MACE-MPA-0+D3(BJ) (machine-learned potential) predicts that Se [P3₁21] (uniaxial strain ∥ [0001]: +0.5%) (remark: doubtful: it relaxed to a cell whose proportions differ from the given one's by over 8%) has an energy relative to the unstrained cell of 0.068 meV/atom and a uniaxial stress, positive in tension of 0.149 GPa.

PET-MAD-S 1.6 (machine-learned potential) predicts that Hf4Zr3C3N4 [I4mm] (-2% uniaxial strain along [100]) has an energy relative to the unstrained cell of 5.327 meV/atom and a uniaxial stress, positive in tension of -6.950 GPa.

r2SCAN+D3(BJ) predicts that ThPt2Ge2 [P4/nmm] (+1% biaxial strain in the (001) plane) (remark: doubtful) has an energy relative to the unstrained cell of 2.051 meV/atom.

bond-order (force field) gives Cd₂SeTe [P4̄m2] (-0.8% (001) biaxial strain) an energy relative to the unstrained cell of 0.534 meV/atom and a mean in-plane stress, positive in tension of -0.397 GPa.

PET-OMAD-S (machine-learned potential) predicts that Cs2Au2Br3Cl3 [Fmm2] (-3.6% biaxial strain in the (100) plane) (remark: doubtful: this method may have relaxed the cell to another structure than the given one) has an energy relative to the unstrained cell of -1.798 meV/atom and a mean in-plane stress, positive in tension of -1.265 GPa.

MACE-MPA-0 (machine-learned potential) gives CsKH₆SnO₆ [R3] (+1% (0001) biaxial strain) an energy relative to the unstrained cell of 0.090 meV/atom and a mean in-plane stress, positive in tension of 0.107 GPa.

DFT (PBEsol) gives the hafnium zirconium titanium oxide HfZrTi₂O₈ [Pm] (applied [001]–[010] shear of +4.5%) an energy relative to the unstrained cell of 4.419 meV/atom and a shear stress of 1.680 GPa.

PET-MAD-S 1.6 (machine-learned potential) predicts that GeSiO₄ [P4̄2₁m] (uniaxial strain ∥ [001]: +1.5%) has an energy relative to the unstrained cell of 3.010 meV/atom and a uniaxial stress, positive in tension of 7.436 GPa.

PET-OMat-S (machine-learned potential) predicts that monoclinic ZrO2 [P21/c] (+3.6% shear strain between [010] and [001]) has an energy relative to the unstrained cell of 3.891 meV/atom and a shear stress of 2.847 GPa.

MACE-MPA-0+D3(BJ) (machine-learned potential) gives Ca₂SiO₄ [P2₁/c] (uniaxial strain ∥ [100]: -4.5%) an energy relative to the unstrained cell of 9.670 meV/atom and a uniaxial stress, positive in tension of -4.870 GPa.

DFT (PBE) gives GeScSbSe₂Te₂ [I4̄m2] (uniaxial strain ∥ [001]: -1.2%) an energy relative to the unstrained cell of 1.467 meV/atom and a uniaxial stress, positive in tension of -1.391 GPa.

DFT (PBE) gives Y₁₀Ge₃Si₃ [P6̄2m] (uniaxial strain ∥ [0001]: -1.5%) an energy relative to the unstrained cell of 2.016 meV/atom and a uniaxial stress, positive in tension of -1.696 GPa.

PET-OMat-S+D3(BJ) (machine-learned potential) gives orthorhombic NbPO₅ (ε = +2% along [100], all other strain components zero) an energy relative to the unstrained cell of 4.364 meV/atom and a uniaxial stress, positive in tension of 4.644 GPa.

rigid-ion Morse (force field) gives the barium titanium tin oxide Ba₃Ti₂SnO₉ [Cmmm] (applied [010]–[100] shear of +3.38%) an energy relative to the unstrained cell of 2.673 meV/atom and a shear stress of 1.924 GPa.

PET-OMat-S+D3(BJ) (machine-learned potential) gives the strontium gallium tantalum oxide Sr₂GaTaO₆ [I4/m] (-0.5% (001) biaxial strain) an energy relative to the unstrained cell of 0.489 meV/atom and a mean in-plane stress, positive in tension of -1.281 GPa.

SevenNet-0 (machine-learned potential) predicts that cubic Laves phase TiCo₂ (uniaxial strain ∥ [001]: -3%) has an energy relative to the unstrained cell of 4.045 meV/atom and a uniaxial stress, positive in tension of -3.555 GPa.

MACE-MPA-0 (machine-learned potential) gives ScGa2AlO6 [Cm] (+4.5% biaxial strain in the (001) plane) an energy relative to the unstrained cell of 41.97 meV/atom and a mean in-plane stress, positive in tension of 12.70 GPa.

DFT (PBE) predicts that LiPb2O6I [Fm-3m] (+3% biaxial strain in the (111) plane, other dimensions held) has an energy relative to the unstrained cell of 10.99 meV/atom and a mean in-plane stress, positive in tension of 4.095 GPa.

DFT-LDA predicts that the lithium indium oxide LiInO₂ [P4/nmm] (under biaxial strain of +1.5% in the (001) plane, other dimensions fixed) has an energy relative to the unstrained cell of 3.551 meV/atom and a mean in-plane stress, positive in tension of 3.299 GPa.

DFT (PBEsol) gives the cobalt gallium germanide Co₄GaGe₃ [R3] (under biaxial strain of +2% in the (112̄0) plane, other dimensions fixed) (remark: doubtful) an energy relative to the unstrained cell of 11.55 meV/atom.

DFT-LDA gives MgPb₂S₂Se [Immm] (-2.4% (001) biaxial strain) an energy relative to the unstrained cell of 10.79 meV/atom and a mean in-plane stress, positive in tension of -3.206 GPa.

DFT (PBEsol) predicts that Hf₄CP₄ [I4/mmm] (-2.4% (001) biaxial strain) has an energy relative to the unstrained cell of 15.55 meV/atom and a mean in-plane stress, positive in tension of -4.414 GPa.

LAK gives the tin lead silicide Sn₂PbSi [Pmm2] (under biaxial strain of +1.5% in the (001) plane, other dimensions fixed) an energy relative to the unstrained cell of 4.204 meV/atom and a mean in-plane stress, positive in tension of 1.251 GPa.

PET-OMat-S+D3(BJ) (machine-learned potential) predicts that the mercury telluride HgTe [P3₂21] (-2% (0001) biaxial strain) has an energy relative to the unstrained cell of 3.427 meV/atom and a mean in-plane stress, positive in tension of -0.871 GPa.

DFT (PBEsol) gives SiC [P3m1] (-0.75% (0001) biaxial strain) an energy relative to the unstrained cell of 2.328 meV/atom and a mean in-plane stress, positive in tension of -4.626 GPa.

PET-MAD-S 1.6 (machine-learned potential) gives intermetallic Na₈InHg₃Pb₄ [P6̄m2] (+1.5% (0001) biaxial strain) an energy relative to the unstrained cell of 2.455 meV/atom and a mean in-plane stress, positive in tension of 0.876 GPa.

rigid-ion Morse (force field) gives MgZnO2 [Cm] (-1% biaxial strain in the (010) plane) an energy relative to the unstrained cell of 0.882 meV/atom and a mean in-plane stress, positive in tension of -1.167 GPa.

PET-OMat-S (machine-learned potential) predicts that the magnesium zinc sulfide MgZn₃S₄ [Pm] (uniaxial strain ∥ [010]: -2.4%) has an energy relative to the unstrained cell of 3.171 meV/atom and a uniaxial stress, positive in tension of -2.019 GPa.

SevenNet-l3i5 (machine-learned potential) gives the barium tantalum tin oxide Ba₂TaSnO₆ [P4/mmm] (+3.6% (001) biaxial strain) an energy relative to the unstrained cell of 30.76 meV/atom and a mean in-plane stress, positive in tension of 8.658 GPa.

PET-OMat-S+D3(BJ) (machine-learned potential) gives Bi₄NO₄Br [C2/m] (uniaxial strain ∥ [010]: -4.5%) an energy relative to the unstrained cell of 14.25 meV/atom and a uniaxial stress, positive in tension of -5.691 GPa.

PET-OMAD-S (machine-learned potential) predicts that V6SiAs [Pm-3] (-1% uniaxial strain along [001]) has an energy relative to the unstrained cell of 1.048 meV/atom and a uniaxial stress, positive in tension of -2.708 GPa.

PET-OMat-S (machine-learned potential) predicts that intermetallic Ti₃CuAl₂ [P2/m] (applied [001]–[010] shear of +2.25%) has an energy relative to the unstrained cell of 1.331 meV/atom and a shear stress of 1.232 GPa.